Calculated properties

At the r2SCAN ΔSCF on r2SCAN+rVV10 geometries level, a surface Zr atom (bonded to 6 O, and to O of the adsorbate; 1.2 Å below the adsorbate-free surface's top heavy atom) beside intact adsorbed Hf(MeCp)2Me(OMe) on hydroxyl-covered monoclinic ZrO2(-111) with a bridging OH density of 4.5 × 10¹⁴ cm⁻² (adsorbate coverage of 0.75 per nm²) (remark: its lab check passed, but had no case like this; its calibration, in a metal, may not carry over; less sure for a transition metal in a compound) shows an E_B(Zr 3d5/2) (adsorbate-free surface E_vac = 0, calibrated to one experimental line) of 186.44 eV.